First-principles data

tetragonal Rh4NiZnIn2 in P4/mmm
functional: PET-OMat-S (machine-learned potential)
formation energy: -0.26 eV per atom

Tl2SnTe5 in Fmmm, neutral Te-on-Tl antisite (next to 12 Te and 2 Tl), 32-atom cell, from the pure elements
functional: DFT (LDA)
remark: doubtful: it includes the strain energy of another functional's geometry
formation energy: 1.57 eV